Computed values

r2SCAN-D4/SMD//B3LYP-D4 with no outer waters and a literature proton hydration energy gives the protolytic equilibrium [Cu(C₅H₇O₂)(H₂O)] ⇌ [Cu(C₅H₇O₂)(OH)]⁻ + H⁺ in aqueous medium (ligand, in any protonation state: acetylacetonate) (remark: the same calculation in ωB97M-V/SMD missed its lab check; the method's mean absolute error on like measurements is 4.0 log units) an acid dissociation constant (pKa) at 25 °C of 11.0.

HSE06 predicts that an O atom (bonded to 2 Si at 1.68 Å with an angle of 145°; 3.7 Å from the defect's centre; 2.7 Å into the amorphous Si4O5N2 from the interface) at interstitial H (charge +1; 4.9 Å into the amorphous Si4O5N2 from the interface) in a stack of Si₄O₅N₂ on (001) silicon (remark: one small model of the interface) has an oxygen partial atomic charge (IAO scheme, ground state) of -0.90 e.

scalar-relativistic CCSD(T) gives an isolated pair of neutral Nb and Tc atoms (lowest electronic state found, head-on collision, by centre-of-mass energy) (remark: not checked against measurements) an apsis of the collision at 300 eV of 0.901 Å, an apsis of the collision at 1000 eV of 0.671 Å and an apsis of the collision at 3000 eV of 0.4755 Å.

r2SCAN+rVV10 + spin-orbit coupling gives Mn_S point defect in suspended monolayer 2H-WS₂ (remark: such values missed their lab check) an E(+/0) - E_VBM of -0.16 eV, an E_CBM - E(+/0) of 1.87 eV, a Fermi-level position of the +1/0 charge-state transition, with the vacuum level as zero of -5.88 eV, an E(0/−) - E_VBM of 1.79 eV, an E_CBM - E(0/−) of -0.07 eV and a Fermi-level position of the 0/-1 charge-state transition, with the vacuum level as zero of -3.94 eV.

optB88-vdW//r2SCAN+rVV10 predicts that the reaction Mo(CO)6 → Mo(CO)5* + CO at a full inhibitor layer of bis(dimethylamino)dimethylsilane (bound by SiMe2(NMe2)2 + H* → SiC4H12N* + C2H7N; 1.8 per nm²), less one molecule per cell, on amorphous Al2O3 with 7.2 OH per nm² (1.11 nm² cell) (remark: not checked against measurements; one patch of a glass that a learned potential made; the slab has a lower form) has a ΔE, separated reactants → adsorbed products of -0.50 eV and a reaction energy between isolated reactants and isolated products of -0.22 eV.

r2SCAN with half a core hole predicts that an O atom (neighbours Zn at 2.00 Å (which has 4 O), Zn at 2.03 Å (4 O), In at 2.08 Å (4 O), In at 2.20 Å (5 O); 2.93 Å from the defect) at an O vacancy (charge 0; the missing O was bonded to 2 In and 2 Zn; nearest metals Zn at 1.8 Å, In at 1.9 Å, Zn at 2.2 Å, In at 2.5 Å and In at 2.9 Å) in amorphous In-Ga-Zn oxide (In:Ga:Zn = 2:1:2) (remark: such values missed their lab check; a learned potential made the glass; it may ionize in a larger cell) has an oxygen K-edge absorption threshold shift ΔE relative to the same atom in the absence of the defect of 0.26 eV and a defect-induced shift of the same atom's O K-edge absorption centroid of 0.04 eV.

HSE06 gives Ag_Ge in zinc-blende GeSi (remark: less sure for a partly filled d or f shell; a charge may not be stable) an E(−/2−) - E_VBM of 0.90 eV and an E_CBM - E(−/2−) of 0.20 eV.

r2SCAN+rVV10 gives the reaction Si-H* + SiCl4 → Si-Cl* + SiHCl3 on 2×1-reconstructed Si(100) with both atoms of each dimer terminated by one H apiece (1.18 nm² cell) a Si–Cl bond length of the newly formed bond in the product of 2.08 Å.

B2GP-PLYP-D3(BJ)//ωB97X-D3(BJ) predicts that the gas-phase dissociation MnH → Mn + H (remark: not checked against measurements; a ground state's spin is unsure) has a bond strength (BDE, 0 K) of 1.44 eV.

r2SCAN predicts that an O atom (bonded to 2 In and 1 Ga; 3.50 Å from the defect) at an O vacancy (charge 0; the missing O was bonded to 1 In and 3 Ga; nearest metals Ga at 1.3 Å, In at 2.2 Å, Ga at 2.4 Å, Ga at 3.0 Å and In at 3.5 Å) in a-InGaO (In:Ga = 1:5) (remark: such values missed their lab check; a learned potential made the glass) has a ¹⁷O QCC (C_Q) of 4.51 MHz and a quadrupole asymmetry parameter η of 0.52.

scalar-relativistic r2SCAN gives an isolated pair of neutral He and Na atoms (lowest electronic state found, spin-unrestricted) a difference between the numbers of majority- and minority-spin electrons at 2 Å of 1, a difference between the numbers of majority- and minority-spin electrons at 2.2 Å of 1, a difference between the numbers of majority- and minority-spin electrons at 2.4 Å of 1, a difference between the numbers of majority- and minority-spin electrons at 2.6 Å of 1, a difference between the numbers of majority- and minority-spin electrons at 2.8 Å of 1 and a difference between the numbers of majority- and minority-spin electrons at 3 Å of 1.

HSE06-D3//r2SCAN+rVV10 gives SiMe2(NMe2)2 adsorbed on bare amorphous InGaZnO4 (coverage 0.86 per nm², intact) (remark: not checked against measurements; one small patch, and a learned potential made the glass) an adsorption energy E_ads (negative = exothermic) of -2.11 eV.

PBEsol gives Rh_3 cluster on the clean InP(110) surface (lowest form found, including any reaction with the surface) (remark: the same calculation in r2SCAN+rVV10 missed its lab check; an atom lies within the surface; it reacts with the surface, and a lower structure may well be missing) an energy gain per atom on clustering of isolated adatoms (positive if clustering is favorable) of 1.05 eV, an E/atom above the bulk metal of 0.30 eV and an E_bind per atom, free-atom reference (positive = stable) of 6.38 eV.

r2SCAN+rVV10 predicts that wurtzite AlN doped with Zr (6.25% of cation sites), charge-compensated by cation vacancies (2.08% of cation sites) ((0001) film at -1% biaxial strain, one quasi-random Al44Zr3N48 cell, single domain) (remark: not checked against measurements) has an e33 piezoelectric coefficient of 2.00 C m⁻², an e31 piezoelectric coefficient of -0.69 C m⁻², an e15 piezoelectric coefficient of -0.36 C m⁻² and an effective e31 of a clamped film of -1.36 C m⁻².

HSE06 on r2SCAN+rVV10 geometries gives zinc-blende Al₀.₆₇Sc₀.₃₃N doped with 6.25% Mg on the cation sublattice and compensated by 2.08% vacancies on the N sublattice (stress-free, one quasi-random Al29Sc16Mg3N47 cell) (remark: not checked against measurements) a ΔEv relative to wurtzite (anion alignment) of 0.03 eV and a CBO with respect to the wurtzite phase (anion-aligned, positive if higher than in wurtzite) of 0.03 eV.

HSE06 on r2SCAN+rVV10 geometries gives a substrate-free Hf₀.₅Zr₀.₅O₂ film 8 cation layers thick, cut parallel to the (1̄01) plane of the monoclinic P21/c crystal (Hf and Zr in alternate planes, with 1 × (3 O replaced by 2 N) on each face per 35 Å² cell) (remark: this method missed its lab check; the k-mesh can miss a band edge) an ionisation energy I from bulk Ev (mean of top and bottom faces) of 7.67 eV.

ωB97M-V//ωB97X-D3(BJ) predicts that the gas-phase dissociation SnH3(NHtBu)⁻ → SnH3⁻ + NHtBu (remark: not checked against measurements; the ion is at best metastable) has a D(0 K) of 0.71 eV.

optB88-vdW//rev-vdW-DF2 predicts that the reaction Al(CH3CH(CH2)CH3)Cl2* → Al(CH3CH(CH2)CH3)Cl* + Cl* on Al/Sc-terminated Al3Sc(111) (remark: the same calculation in rev-vdW-DF2 missed its lab check) has an activation energy from the adsorbed reactant of 0.05 eV and a transition-state energy relative to the gas-phase reactant of -1.93 eV.

r2SCAN+rVV10 predicts that an O atom (bonded to C and Hf, and to Si of the surface; O-C 1.44 Å, O-Hf 2.14 Å, O-surface Si 1.75 Å) of intact adsorbed Hf(OMe)4 on dried non-crystalline SiO₂ with strained, surface-exposed Si and free OH at an areal density of 1.4 nm⁻² (coverage 0.69 per nm²) (remark: one small patch, and a learned potential made the glass; the surface is metastable, as it has a lower form; at best metastable, as a reacted form is lower) has a height above the topmost non-hydrogen atom of the adsorbate-free surface of 0.2 Å.

ωB97M-V//r2SCAN+rVV10 gives the reaction [C2H3O2]* + MoO2Cl2 → Cl* + [C2H3O2]MoO2Cl at a full inhibitor layer of acetic acid (bound by AcOH + OH* → C2H3O2* + H2O; 3.4 per nm²), less one molecule per cell, on amorphous WO₃ with 4.1 OH/nm² (model of the native oxide on W) (1.46 nm² cell) (remark: not checked against measurements; from a constrained structure, not a true saddle; one patch of a glass that a learned potential made) an apparent activation energy relative to the separated reactants of 1.16 eV and an activation energy from the adsorbed state of 2.00 eV.

r2SCAN + Landauer transport predicts that the asymmetrical tilt grain boundary Σ3 (771)/(113), rotation axis [11̄0], in fcc Ag (remark: this method missed its lab check) has a specific resistance of 0.0885 fΩ m², a mean electron reflection probability for incidence from the (771) grain of 9.03 %, a mean electron reflection probability for incidence from the (113) grain of 5.55 % and a Landauer conductance per unit cross-sectional area of 0.8239 ×10¹⁵ S/m².

r2SCAN + Boltzmann transport with a constant mean free path predicts that ScRhSi (scandium rhodium silicide) in Pnma (r2SCAN structure, axes b < a < c) (remark: this method missed its lab check; the mean Hall coefficient's sign depends on the scattering that is assumed; the bands' parts of the mean Hall coefficient nearly cancel, so unequal scattering could change even its sign) has an ordinary RH at 295 K (H ∥ a, low-field limit, negative if electron-like) of 2.46 ×10⁻¹⁰ m³/C, a 295 K ordinary Hall coeff. (low field, B along b, − for electrons, + for holes) of 1.64 ×10⁻¹⁰ m³/C, an ordinary weak-field Hall coefficient at 295 K with the field along the c axis (negative for electron-like carriers) of -6.12 ×10⁻¹⁰ m³/C and an ordinary RH at 295 K (low-field limit, directional average, negative if electron-like) of -0.672 ×10⁻¹⁰ m³/C.

LAK on r2SCAN geometries predicts that an In atom (bonded to 5 O and 1 H; to 6 O without the defect; 2.00 Å from the defect) at an O vacancy holding two H (charge 0; as two H on metals; the missing O was bonded to 3 In; nearest metals In at 2.1 Å, In at 2.1 Å, In at 2.1 Å, Ga at 3.2 Å and Zn at 3.7 Å) in amorphous In-Ga-Zn oxide (In:Ga:Zn = 1:2:1) (remark: such values missed their lab check, which had only other elements; a learned potential made the glass) has a quadrupole coupling constant C_Q of ¹¹⁵In of 180 MHz.

LAK on r2SCAN geometries predicts that an O atom (bonded to 2 In and 1 Zn; 3.87 Å from the defect) at an O vacancy (charge 0; the missing O was bonded to 3 In; nearest metals In at 1.7 Å, In at 1.8 Å, In at 2.8 Å, In at 3.3 Å and In at 3.7 Å) in a-InZnO (In:Zn = 2:1) (remark: such values missed their lab check; a learned potential made the glass) has a ¹⁷O QCC (C_Q) of 4.54 MHz.